Computed values

formula; symmetry; case; method; remark; result
AlSc2YN4; No. 160; -; PBEsol; -; "unit-cell edge length a 3.174 Å; unit-cell parameter c 30.84 Å; mass density 4.848 g/cm3; mean nearest-neighbour (NN) spacing 2.214 Å"
HfZr3SSe7; P3m1; -; r2SCAN+D3(BJ); -; "unit-cell edge length a 3.762 Å; unit-cell parameter c 24.56 Å; mass density 5.718 g/cm3; mean nearest-neighbour (NN) spacing 2.662 Å"
SnHfO4; No. 119; under biaxial strain of +1.6% in the (110) plane; r2SCAN; -; "unit-cell edge length a 3.953 Å; unit-cell parameter c 10.75 Å; mass density 7.144 g/cm3; mean nearest-neighbour (NN) spacing 2.052 Å; shortest Hf–neighbor distance in the first coordination shell 2.055 Å; longest Hf bond length in the first coordination shell 2.147 Å"
GeO2; No. 72; P = 6 GPa; HSE06+D3; doubtful: two programs disagree under rVV10; "unit-cell edge length a 5.112 Å; lattice parameter b 5.527 Å"
ZnRb2GeSe4; No. 121; -; r2SCAN; -; "unit-cell edge length a 8.294 Å; unit-cell parameter c 6.622 Å; mass density 4.555 g/cm3; mean nearest-neighbour (NN) spacing 2.632 Å; shortest Zn–neighbor distance in the first coordination shell 2.514 Å; longest Zn bond length in the first coordination shell 2.514 Å"
K2Pt; Fm-3m; -; HSE06; -; "unit-cell edge length a 7.671 Å; mass density 4.021 g/cm3; mean nearest-neighbour (NN) spacing 3.322 Å"
ordered Cd0.5Zn0.5Se0.5Te0.5; No. 156; under biaxial strain of -1.5% in the (0001) plane; HSE06; -; "unit-cell edge length a 4.266 Å; unit-cell parameter c 14.43 Å; mass density 5.614 g/cm3; mean nearest-neighbour (NN) spacing 2.584 Å; shortest Se–neighbor distance in the first coordination shell 2.466 Å; longest Se bond length in the first coordination shell 2.641 Å"
NbLaMg2O6; No. 146; -; PBEsol; -; "unit-cell edge length a 5.378 Å; unit-cell parameter c 14.25 Å; mass density 5.253 g/cm3; mean nearest-neighbour (NN) spacing 2.018 Å"